Calculated properties

With r²SCAN, we obtain for an O atom (bonded to 3 Ga; 3.30 Å from the defect) at interstitial H (charge +1; as a hydroxyl; nearest metals Ga at 2.3 Å, Ga at 2.4 Å, Ga at 2.6 Å, Zn at 2.6 Å and Ga at 3.1 Å) in amorphous oxide of Ga and Zn in the atomic ratio 5:1 (remark: such values missed their lab check; a learned potential made the glass) a ¹⁷O quadrupolar coupling constant C_Q of 5.61 MHz and an asymmetry parameter of the nuclear quadrupole interaction of 0.69.
Calculations on a C atom (in CH3; bonded to 3 H, and to C of the surface) of reacted AlMe3 (split into C2H6Al (on O) and C2H6 (with CH3 from the slab, with no bond to the surface)) on α-cristobalite SiO2(101) with a surface OCH3 density of 4.9 nm⁻² (adsorbed at a surface density of 0.61 × 10¹⁴ per cm²) with r²SCAN ΔSCF on r²SCAN+rVV10 geometries (remark: not checked against measurements; other products may be lower) yield a C 1s BE shift from the vapor-phase AlMe3 value for C with bonds to 3 H and Al of -0.31 eV, an initial-state shift ΔE_init(C 1s) relative to C bonded to 3 H and Al in a free AlMe3 molecule of 0.13 eV and a final-state relaxation contribution to the C 1s BE shift with respect to the C atom bonded to 3 H and Al in the gas-phase trimethylaluminium molecule of -0.44 eV.
With HSE06 ΔSCF on r²SCAN geometries, we obtain for an In atom (with a share of the trapped electrons; neighbours O at 2.13, 2.17, 2.23 and 2.39 Å; nearest metal Zn at 3.05 Å; 1.87 Å from the defect) at an O vacancy (charge 0; the missing O was bonded to 3 In; nearest metals In at 1.9 Å, In at 1.9 Å, In at 2.3 Å, Zn at 3.5 Å and Zn at 3.5 Å) in non-crystalline In–Ga–Zn oxide with [In]:[Ga]:[Zn] = 3:1:2 (remark: not checked against measurements; a learned potential made the glass) a XPS chemical shift ΔEb of the In 3d level relative to its mean in the defect-free film of -0.22 eV.
Calculations on the hydrogen–lithium complex (H_i–Li_Ga) in GaN (charge +1, spin 1, about Cs symmetry, nucleus: Ga with 4 N at 1.93 to 1.95 Å, 1.95 Å from the atom with the most spin, mean of 2 alike, the lower in isotropic coupling's size of 2 such) with DD-PBE0 on HSE06 geometries (remark: the isotropic part lacks core polarization) yield a Fermi contact term for ⁶⁹Ga of -48.7 MHz and an axial hyperfine coupling constant b of ⁶⁹Ga (with A∥ = a + 2b) of 0.88 MHz.
Calculations on an extra C atom in amorphous TaN (mean over cells, without zero-point energy) with PBEsol on rescaled r²SCAN geometries (remark: not checked against measurements; the glass itself settled at a site, which makes this unsure; a most stable site has a host atom moved to another place, and a lower one may have been missed; a learned potential made the glass) yield an E_sol per atom at the most stable site, diamond reference of -0.87 eV.
With r²SCAN, we obtain for N_S at the (111) intrinsic stacking fault in ZnS in F-43m, No. 216 (charge state -1) a nitrogen Bader net charge at the nearest site to the fault plane of -1.50 e, a d_min(N–X) at the site nearest the fault plane, X = any neighboring atom of 1.953 angstrom, a Bader charge of N far from the fault of -1.49 e and a shortest bond length of N in the bulk-like region away from the fault of 1.952 angstrom.
With LAK on r²SCAN geometries, we obtain for an In atom (bonded to 6 O; 3.04 Å from the defect) at interstitial H (charge -1; as a hydroxyl; nearest metals In at 2.6 Å, Zn at 2.8 Å, In at 2.8 Å, In at 2.9 Å and In at 3.0 Å) in non-crystalline In–Ga–Zn oxide with [In]:[Ga]:[Zn] = 3:1:1 (remark: such values missed their lab check, which had only other elements; a learned potential made the glass; it may ionize in a larger cell; metals trap two of the electrons, and in HSE06 such forms are almost never as stable as charge +1; includes a lasting rearrangement of the glass; the sign means little, as η is near 1) a QCC C_Q for In-115 of -129 MHz.
Calculations on the aqueous oxidation of the Si-H bond of Si(SiH3)(OH)2-H (a cluster model of silicon) by peracetic acid with HF (3 more explicit waters, c(etchant) = 1 mol/L, etchant preassembled, oxidation in multiple steps) with PBE0-D3(BJ)/SMD//B3LYP-D4 (remark: this method missed its lab check) yield a maximum Gibbs energy rise from the reactants or any minimum to a later transition state at 25 °C of 81.3 kJ/mol and a lg(k/s⁻¹) per bond from Eyring theory at 25 °C and c(preassociated etchant) = 1 mol/L of -1.4.
Calculations on the reaction MoO2(acac)2(g) + 3 Si2H6(g) → Mo(s) + 2 CH2CCHCCH(g) + 6 SiO(g) + 12 H2(g) (acac: acetylacetonate) with RPBE//rev-vdW-DF2 (remark: this method missed its lab check, putting depositions too far uphill) yield a ZPE-uncorrected reaction energy (electronic energies only) of 14.81 eV, a Gibbs free energy change at 200 °C for gaseous reactants and products each at 1 bar of 2.92 eV, a Gibbs free energy change at 300 °C for gaseous reactants and products each at 1 bar of 0.76 eV and a Gibbs free energy change at 400 °C for gaseous reactants and products each at 1 bar of -1.40 eV.
With r²SCAN+rVV10, we obtain for a SrO-terminated SrVO3(001) top electrode / P4mm BaTiO3(001) / SrO-terminated SrRuO3(001) bottom electrode stack in short circuit (17 cation planes thick, ending in TiO2, cubic perovskite SrRuO3 and cubic perovskite SrVO3 strained to fit the film, abrupt single-domain model, polarized away from the top interface, reached by spontaneous reversal from the opposite polarity, planes counted from the interface that the polarization points away from) (remark: not checked against measurements) a local density of states at the Fermi energy in cation plane 7 of 1.2e-06 per eV per cation, a local density of states at the Fermi energy in cation plane 8 of 2.3e-08 per eV per cation, a local density of states at the Fermi energy in cation plane 9 of 1.7e-06 per eV per cation, a local density of states at the Fermi energy in cation plane 10 of 1.2e-07 per eV per cation, a local density of states at the Fermi energy in cation plane 11 of 2.5e-05 per eV per cation and a local density of states at the Fermi energy in cation plane 12 of 1.8e-06 per eV per cation.
Calculations on interstitial O (4.3 Å into the monoclinic ZrO2(010) from the electrode's outer plane; nearest its centre are O at 0.0 Å, Zr at 2.1 Å and Zr at 2.1 Å) in a stack of MIM structure with a monoclinic ZrO2(010) dielectric, TiN(001) electrodes and 5.5 × 10¹⁴ cm⁻² of excess O with PBEsol on r²SCAN geometries (remark: atoms' shifts narrowly missed their lab check; one small model of the interface; includes a wider rearrangement of the stack) yield an initial-state Zr 3d BE shift due to the defect for the atom with the lower of 2 distinct values 2.1 Å from its center of -0.50 eV, a defect-induced Zr 3d core-level binding energy shift (initial-state approximation, mean of 2 atoms at 2.1 Å from the defect centre, higher-valued of 2 groups there) of -0.06 eV, an initial-state O 1s binding energy shift due to the defect, for a single atom 2.5 Å from the defect centre of -0.08 eV, an initial-state O 1s binding energy shift due to the defect, for a single atom 2.6 Å from the defect centre of -0.06 eV, a defect-induced initial-state O 1s binding-energy shift for one atom 2.8 Å from the defect center (3rd highest value among 3 site types at that distance) of -0.41 eV and an initial-state O 1s binding-energy shift caused by the defect, mean over 2 atoms 2.8 Å from the defect's centre, the 2nd highest in value of 3 sorts there of -0.08 eV.
With PBE0-D3(BJ)/SMD//B3LYP-D4, we obtain for Si–Si bond breaking by F⁻ attack on Si(OH)3-SiF3 in water (cluster model for Si) (3 extra explicit H2O, [etchant] = 1 M, associative pathway) (remark: this method missed its lab check; the change with temperature is unreliable) a log₁₀(k_TST/s⁻¹) per bond (80 °C, [etchant] = 1 M) of 6.9.